PBEsol on HSE06 geometries predicts that the Ti-vacancy pair (TiIn–VIn) in c-In2O3 (charge -1, spin 1/2, on the In site with 6 O at a mean 2.18 Å and the In site with 6 O at a mean 2.19 Å, about C1 symmetry, nucleus: In with 6 O at 2.16 to 2.20 Å, 2.2 Å from the atom with the most spin) (remark: this charge is never the stable one; the isotropic part lacks core polarization) has an isotropic ¹¹⁵In hyperfine coupling a of -147 MHz and an axial ¹¹⁵In hyperfine coupling b (A∥ = a + 2b) of -0.83 MHz. DD-PBE0 on HSE06 geometries predicts that the Sn-vacancy pair (SnGa–VZn) in monoclinic InGaZnO4 (P2/m) (Ga and Zn ordered in rows, charge 0, spin 1/2, about C1 symmetry, nucleus: In with 6 O at 2.13 to 2.21 Å, 2.2 Å from the atom with the most spin) (remark: this charge is never the stable one; the isotropic part lacks core polarization) has an isotropic ¹¹⁵In hyperfine coupling a of -131 MHz and an axial ¹¹⁵In hyperfine coupling b (A∥ = a + 2b) of -0.93 MHz.